Computed values

Q: What does r²SCAN give for P_Al in Al7InN8 (Cm, no. 8) (ordered compound, not a random alloy, Wyckoff site 2a, 4 × N at d_avg = 1.91 Å)?
A: The Bader charge on P for defect charge state q = +2 is 3.42 e and the Bader charge on P for defect charge state q = 0 is 1.90 e.

Task: estimate the r2SCAN ΔSCF result for an Al atom (bonded to 3 O at 1.79 to 1.93 Å and 2 W at 2.62 to 2.73 Å; 2.1 Å into the amorphous Al2O3 from the electrode's outer plane) in a stack of amorphous Al2O3 sandwiched between W(110) electrodes with 6.2 additional O atoms/nm² (remark: atoms' shifts narrowly missed their lab check; one small model of the interface; the stack has a lower, rebuilt form; the oxide's binding energies are probably too high).
Answer: Al 2p binding energy relative to the Fermi level, calibrated to one measured line 73.86 eV

Task: estimate the optB88-vdW//rev-vdW-DF2 result for the reaction Ru(dmbd)(CO)3* → Ru(CO)3* + dmbd* on Ru(0001) precovered with 7.5 O per nm² (1.59 nm² cell, dmbd: 2,3-dimethylbutadiene) (remark: the same calculation in rev-vdW-DF2 missed its lab check on clean surfaces' barriers; an adsorbed state may be short-lived; a lower path may have been missed; only an estimate, as no saddle converged).
Answer: barrier height from the adsorbed reactant to the transition state 1.51 eV

Task: estimate the PBEsol + defect scattering theory result for interstitial Hf in Hf2Si (I4/mcm) (remark: not checked against measurements; another form has nearly the same energy).
Answer: orientationally averaged specific residual resistivity (dilute limit) 47.2 μΩ cm per at.%

Task: estimate the HSE06+D3(BJ)//r2SCAN+rVV10 result for aluminum cluster (n = 4) on a bare monoclinic-phase HfO2(-111) substrate (minimum-energy configuration found, non-reacted with the surface) (remark: the same calculation in r2SCAN+rVV10 missed its lab check).
Answer: binding energy per atom relative to free atoms (positive = bound) 2.86 eV and E_2 + E_2 − EN (adsorbed clusters, N the total number of atoms) 1.35 eV

Q: What does RPBE give for C at the Rh(111)/β-Si3N4(0001) coincidence interface (solute coverage 1 atom per 1.56 nm², 25:3 coincidence cell, 30° rotation, Si3N4 strained 2% and 2%) (remark: the same calculation in r2SCAN missed its lab check; an idealized interface, with no sites tried inside the Si3N4; includes a transfer of charge that parted faces wouldn't have)?
A: The Rice-Wang embrittlement energy per solute atom, signed negative for embrittlers and positive for cohesion enhancers, solute ending up on the Si3N4 fracture surface is 1.06 eV.

Task: estimate the ωB97M-V/SMD//B3LYP-D4 result for the sixth intermediate in the aqueous cleavage of the Si-N bond of Si(NH2)2(OH)-NHSiH3 (a cluster model of silicon nitride) by HF (3 further explicit waters, etchant at 1 mol/L, associative path; at this point: adduct).
Answer: Wiberg bond order (WBO) of the silicon–nitrogen bond to the leaving group 0.34, net atomic charge of the silicon centre from intrinsic atomic orbitals 1.80 e, charge of the departing N atom in the intrinsic atomic orbital basis -0.93 e and bond order (Wiberg) of the new Si–F linkage 0.47

Task: estimate the r²SCAN result for an O atom (bonded to 3 In and 1 Ga; 2.52 Å from the defect) at an O vacancy holding one H (charge -1; as H on metal; the missing O was bonded to 2 In and 1 Ga; nearest metals Ga at 1.7 Å, In at 1.8 Å, In at 2.2 Å, Ga at 3.3 Å and Zn at 3.5 Å) in amorphous InGaZnO4 (cooled at 3 K/ps) (remark: not checked against measurements; a learned potential made the glass; it may ionize in a larger cell; metals trap two of the electrons, and in HSE06 such forms are almost never as stable as charge +1; without the cell's charged background, about 0.2 eV higher per unit of positive charge; with the core hole its sign may differ).
Answer: initial-state ΔBE(O 1s) vs. the O mean in the defect-free film -0.15 eV and O 1s BE shift (initial state only, same atom, defective minus pristine) -0.37 eV

Q: What does r2SCAN+rVV10 give for a C atom (in C2H5S; bonded to 2 H, C and S) of reacted EtSH (split into C2H5S (on Ga) and H (on N)) on clean GaN(10-10) surface (coverage 1.01 × 10¹⁴ cm⁻²) (remark: other products may be lower)?
A: The d(C–H) is 1.09 Å, the interatomic distance between bonded C atoms is 1.52 Å, the d(C–S) is 1.83 Å and the height h above the top non-H atom of the adsorbate-free slab is 2.8 Å.

Q: What does r2SCAN+rVV10 give for the reaction BH2* → BH* + H* (decomposition of an adsorbed fragment; the group's H moves to a surface Ge atom that is three or more bonds from its site, and its B atom bonds to a surface Ge atom that is bonded to its site) at the two atoms of one dimer (Ge-BH2 and Ge-H) on otherwise clean Ge(001)-2×1 under +1.5% in-plane strain (surface supercell of 2.64 nm²) (remark: the surface rearranged as it relaxed)?
A: The r(H-Ge), bond formed, in the product geometry is 1.55 Å and the r(B-Ge), bond formed, in the product geometry is 2.03 Å.

Task: estimate the HSE06 ΔSCF on r2SCAN+rVV10 geometries result for a C atom (bonded to 3 H and O; one of 4 alike) of intact adsorbed Ti(OMe)4 on clean Si(100)-p(2×2) with buckled dimers (coverage 0.85 × 10¹⁴ cm⁻²) (remark: not checked against measurements; less sure, as electrons probably drifted into a level that the hole pulls down).
Answer: core-level C 1s binding-energy shift (relative to C bonded to 3 H and O in gaseous Ti(OMe)4) -0.08 eV

Task: estimate the a collision-limit estimate on ωB97M(2)//PBE0-D3(BJ) result for the gas-phase reaction SiMe3(OiPr) → SiMe3 + OiPr (remark: not checked against measurements).
Answer: common logarithm of an upper bound on the high-pressure-limit rate constant in s⁻¹ at 200 °C -35.9, common logarithm of an upper bound on the high-pressure-limit rate constant in s⁻¹ at 300 °C -26.1 and common logarithm of an upper bound on the high-pressure-limit rate constant in s⁻¹ at 400 °C -19.3